Compound, Space group, Case, Theory, Remark, Result
olivine-type magnesium thioaluminate, -, Sc atom occupying a Mg lattice site, r2SCAN with HSE06 band edges, further charges may be stable, number of unpaired electrons in the +1 charge state 0.00; number of unpaired electrons in the 0 charge state 1
orthorhombic ordered TiGe0.5Si1.5, "Pmmn, #59", dilute B atom occupying a Si lattice site, r2SCAN, -, enthalpy of solution at saturation 1.47 eV; volume change -7.5 Å³ per solute atom
Ag0.75Cu2.25AsS4, "Pmn21, #31", randomly mixed alloy, r2SCAN, -, "ΔH_mix 15.0 meV/atom; regular-solution interaction parameter 0.213 eV per shared site; ρ_calc 4.63 g cm⁻³; deviation from Vegard's law, (V − V_Vegard)/V_Vegard -0.1 %"
diamond-cubic silicon, -, "diffusion of interstitial Zr, q = 0, unpaired electrons: 2", HSE06, "At the lowest form or the saddle a carrier is only weakly bound, and spreads over much of the supercell", energy barrier for migration in three dimensions 2.42 eV